Cu7Na14O28Sn2Ti5 in C2/m, No. 12 by r2SCAN+U (remark: without LO-TO splitting) -> highest-frequency Γ mode without LO–TO splitting 654 1/cm
CaCo6O12 in P-1, No. 2, temperature: 300 by Boltzmann equation in the hybrid HSE06 -> average phonon linewidth as a percentage of frequency at 300 K from a BTE calculation at the HSE06 level 0.57 %
Ni3Te4 in R-3m, No. 166 by r2SCAN+rVV10 -> D_calc 7.79 g/cm³, energy above the lowest-energy combination of other phases 43 meV atom⁻¹, energy of cohesion 3.72 eV per atom, DOS at E_F 0.48 per eV per atom
molybdenum dioxide in I4_1/a, No. 88 by r2SCAN -> magnetic moment per atom 0.0 μB per atom
α-MoO3 in Pnma by r2SCAN+U, an upper bound -> E_nonpolar − E_polar 0.0 meV atom⁻¹, polarisation switching energy barrier E_b 0.0 meV atom⁻¹
YAgTe2 in P3m1, temperature: 900, bands: hse06, carriers: holes, doping: 19 by strained cells' levels (r2SCAN, without spin-orbit coupling) -> hole deformation potential 2.1 eV
Mg4O30Zr13 in P1, No. 1 by a fit to the RPA's screening (on r2SCAN's bands) -> screening parameter 1.42 Å⁻¹
3R-CuO2Y, temperature: 300 by Boltzmann equation in r2SCAN -> directionally averaged lattice thermal conductivity κ_L at 300 K from the r2SCAN phonon BTE 20.21 W/(m·K), minimum over directions of the lattice thermal conductivity κ_l at 300 K from r2SCAN Boltzmann transport 18.54 W/(m·K), κ_L,max/κ_L,min at 300 K (r2SCAN, BTE) 1.27, r2SCAN BTE mode-averaged phonon linewidth normalized by frequency at 300 K 1.79 %, proportion of κ_L due to wave-like phonon tunnelling at 300 K (Boltzmann equation, r2SCAN) 0.50 %
MgP4Si2Zn in Pc, No. 7 by an optimally tuned hybrid (PBE-based, with a spin-orbit correction) -> theoretical energy difference ΔE_g between the smallest direct and fundamental band gaps using the optimally tuned (OT) hybrid 0.17 eV
HgS4Tl2 in I-4, No. 82, wavelength: 940, thickness: 800, diameter: 10, bias: 2.8, gap: HSE06, bands: hse06 by AMSET (on HSE06's bands) -> electron drift mobility in the photodiode 234.7 cm²/(V s), photodiode hole mobility μ_h 20.8 cm²/(V s)
Al2O5Si in Cmcm, No. 63, carriers: holes by PBEsol, with HSE06's band energies -> hole mobility μ_h along the most favorable axis, calculated with full matrix elements 26 cm²/(V s), μ(m*_DOS/m_0)^(3/2) for holes 69 cm²/(V s), τ_m (holes) 15 fs, magnitude of the Seebeck coefficient at a hole concentration of 10¹⁸ cm⁻³ in that model 570 uV/K, ρ_acoustic/ρ_total for holes, to the nearest 5% 5 %, hole density-of-states effective mass (HSE06 bands) 2.97 mₑ
HoNiSi2Zn in I-4m2, No. 119 by r2SCAN (remark: 4f levels left out) -> theoretical bandgap energy 0.0 eV
BaPRb in Pbcn, No. 60 by r2SCAN+rVV10 -> theoretical bandgap energy 1.8 eV
CSiTi2 MAX phase by r2SCAN -> shear modulus μ 129 GPa, elastic modulus (E) 311 GPa
CoGe2Nd2 in C2/m, No. 12 by r2SCAN, at 300 K with vibrations -> r2SCAN volume at 300 K including vibrational effects 22.14 Å³ per atom
B3 magnesium sulfide by Slack's formula on r2SCAN+rVV10's elastic constants -> Slack-model lattice thermal conductivity κ_L at 300 K 5.5 W/(m·K)
HgGa2SiAs4 in I-42m by HSE06 -> theoretical min. direct gap 0.88 eV, theoretical energy gap including spin-orbit interaction 0.78 eV, D_calc 5.91 g/cm³, energy above the lowest-energy combination of other phases 15 meV atom⁻¹
O6SnSrTi2 in Amm2, No. 38 by r2SCAN, an upper bound -> E_nonpolar − E_polar 70.1 meV atom⁻¹, polarisation switching energy barrier E_b 70.1 meV atom⁻¹
Mg4Al2Te7 in Cc by HSE06 -> theoretical bandgap energy 2.9 eV
F5ISr in Cm, No. 8 by PBE0 -> theoretical min. direct gap 5.78 eV, theoretical energy gap including spin-orbit interaction 5.41 eV, D_calc 4.76 g/cm³, energy above the lowest-energy combination of other phases 60 meV atom⁻¹
HP-bismuth(III) oxide in P31c, No. 159 by r2SCANh -> theoretical bandgap energy 2.8 eV [expt.: Bi2O3 (phase not stated): band gap = 2.8 eV (300 K, direct)]
KBaSb in F-43m, temperature: 900, bands: hse06, carriers: holes, doping: 19 by AMSET without the carriers' screening of phonons (r2SCAN's bands fitted to HSE06's, with spin-orbit coupling) -> S (AMSET, p = 10¹⁹ cm⁻³, T = 900 K) 593 uV/K, peak thermoelectric power factor (PF) for holes calculated with AMSET at 900 K 2.3 μW/(cm K²), doping-optimised p-type AMSET power factor along the most favourable axis at 900 K 2.3 μW/(cm K²), p-type power factor anisotropy at 900 K (AMSET, best-axis peak over worst-axis value at the same doping) 1.0, ZT_max (p-type, T = 900 K, κ_ph assumed) 0.20
AlPS4 in P-42c by r2SCAN+rVV10 -> magnetic moment per atom 0.0 μB per atom
Hf3OS5 in Cm, No. 8 by r2SCAN+rVV10 -> D_calc 6.14 g/cm³, energy above the lowest-energy combination of other phases 85 meV atom⁻¹, energy of cohesion 6.33 eV per atom
ordered Hf0.5Ti0.5C in R-3m, No. 166 by phonons alone in r2SCAN, at 300 K -> electron mean free path λ at 300 K (r2SCAN) 20.9 nm
monoclinic gallium(III) sulfide in Cc, No. 9 by r2SCAN -> D_calc 3.56 g/cm³, energy above the lowest-energy combination of other phases -32 meV atom⁻¹, energy of cohesion 3.72 eV per atom [expt.: density = 3.75 g/cm³, cohesive energy = 3.92 eV per atom (heats of formation)]
Br3ClCsMgNa in Pmc2_1, No. 26, temperature: 300 by Boltzmann equation in PET-MAD, on a structure that the potential relaxed and DFT didn't -> proportion of lattice thermal conductivity due to interband phonon tunnelling at 300 K (Boltzmann transport, machine-learned interatomic potential) 36.92 %, proportion of heat-carrying phonon scattering due to 4-phonon interactions at 300 K (Peierls-Boltzmann equation, machine-learning force field) 11.9 %, thermal-conductivity-weighted median phonon mean free path at 300 K from the BTE with a machine-learning interatomic potential 4.1 nm, κ_lat (a axis, 300 K, MLIP-BTE) 0.88 W/(m·K), bb component of the lattice thermal conductivity tensor at 300 K (BTE with MLIP force constants) 0.33 W/(m·K), phonon thermal conductivity along the c axis at 300 K from the BTE with an ML potential 0.35 W/(m·K)
MgZn7Se8 in F-43m, (210) surface by r2SCAN -> surface energy γ 0.7 J/m^2
LiMgGa in Pnma by r2SCAN, for the best-conducting or the mean polarisation -> energy of the lowest-lying plasmon mode for the most conducting or the mean polarization 12.56 eV
Al4Ga2S9 in Cc, No. 9 by r2SCAN -> V/N 22 Å³ per atom
La6Ni6P17(310) surface in I-43m, No. 217, ISPIN = 1 by r2SCAN -> surface energy γ 1.2 J/m^2
Ag3Sn in Pm-3m, No. 221 by r2SCAN+rVV10, from the Fermi surface -> average Drude plasma frequency 8.22 eV